First-principles data

## 3C-silicon carbide in F-43m, V_Si-H_i complex, 3C polytype, charge 0, spin 3/2, about C3v symmetry, nucleus: Si with 4 C at 1.88 to 1.89 Å, 4.61 Å from the atom with the most spin, mean of 3 alike
DD-PBE0 on HSE06 geometries results
remark: a state with opposed spins is lower; not HSE06's ground state; the isotropic part lacks core polarization
isotropic ²⁹Si hyperfine coupling a: -1.98 MHz
axial ²⁹Si hyperfine coupling b (A∥ = a + 2b): -0.48 MHz

## β-silicon nitride, point defect Y_Si, charge 0, spin 1/2, about Cs symmetry, nucleus: Si with 4 N at 1.71 to 1.75 Å, 1.73 Å from the atom with the most spin
r²SCAN on HSE06 geometries results
remark: the isotropic part lacks core polarization
isotropic ²⁹Si hyperfine coupling a: 24.9 MHz
axial ²⁹Si hyperfine coupling b (A∥ = a + 2b): -0.16 MHz

## zinc-blende Si0.5Ge0.5, V_Ge-F_i complex, an ordered alloy, charge -1, spin 1, about Cs symmetry, nucleus: Si with 4 Ge at 2.40 to 2.42 Å, 2.42 Å from the atom with the most spin, mean of 2 alike, the lower in isotropic coupling's size of 2 such
DD-PBE0 on HSE06 geometries results
remark: the isotropic part lacks core polarization
isotropic ²⁹Si hyperfine coupling a: -9.90 MHz
axial ²⁹Si hyperfine coupling b (A∥ = a + 2b): -2.56 MHz

## diamond cubic silicon in Fd-3m, point defect Mn_Si, charge -1, spin 2, about Cs symmetry, nucleus: Si with 4 Si at 2.33 to 2.36 Å, 3.89 Å from the atom with the most spin, mean of 2 alike
PBEsol on HSE06 geometries results
remark: may be spin-contaminated; the isotropic part lacks core polarization
isotropic ²⁹Si hyperfine coupling a: -6.28 MHz
axial ²⁹Si hyperfine coupling b (A∥ = a + 2b): -0.55 MHz

## α-quartz silica, Zr_Si-V_Si complex, charge -1, spin 1/2, about C1 symmetry, nucleus: Si with 4 O at 1.61 Å, 3.26 Å from the atom with the most spin
PBEsol on HSE06 geometries results
remark: the isotropic part lacks core polarization
isotropic ²⁹Si hyperfine coupling a: 0.47 MHz
axial ²⁹Si hyperfine coupling b (A∥ = a + 2b): -0.31 MHz

## zircon-type hafnium silicate, V_O-H_i complex, charge 0, spin 1/2, about Cs symmetry, nucleus: Si with 1 H at 1.47 Å and 3 O at 1.62 Å, 3.18 Å from the atom with the most spin
r²SCAN on HSE06 geometries results
remark: this charge is never the stable one; the isotropic part lacks core polarization
isotropic ²⁹Si hyperfine coupling a: -331 MHz
axial ²⁹Si hyperfine coupling b (A∥ = a + 2b): -10.5 MHz

## Si2N2O in Cmc21, Al on Si's site next to a vacancy of N, charge +1, spin 1/2, about C1 symmetry, nucleus: Si with 1 O at 1.62 Å and 3 N at 1.71 to 1.75 Å, 2.89 Å from the atom with the most spin
DD-PBE0 on HSE06 geometries results
remark: this charge is never the stable one; not fully relaxed; the isotropic part lacks core polarization
isotropic ²⁹Si hyperfine coupling a: -13.0 MHz
axial ²⁹Si hyperfine coupling b (A∥ = a + 2b): -1.30 MHz